First-principles data

DFT (r2SCAN) gives cubic TlCu3S3 (space group Pm-3n) a field gradient's asymmetry (S) of 0.00, a quadrupole coupling size (S) of 15.0 MHz and a highest NQR line (S) of 7.50 MHz. DFT (r2SCAN) gives cubic LiSr2(CN2)I3 (space group Fd-3m) a field gradient's asymmetry (I) of 0.70, a quadrupole coupling size (I) of 59.0 MHz and a highest NQR line (I) of 16.4 MHz.